Calculated properties

perovskite-type BaTiO$_{3}$ containing 1 K on Ba sites and 1 Nb on Ti sites per 8 formula units, one quasi-random cell, stress-free, space group Cm, pseudocubic axes a ≤ b ≤ c, single domain at 0 K and fixed strain | r2SCAN+rVV10 with PBEsol's Born charges and ε∞ (remark: this method missed its lab check; the cell is polar, so this may be a frozen ferroelectric's response) | smallest principal static dielectric constant ε$_{s}$,min: 39.7 | middle eigenvalue of ε$_{static}$: 66.5 | largest principal static dielectric constant: 75.4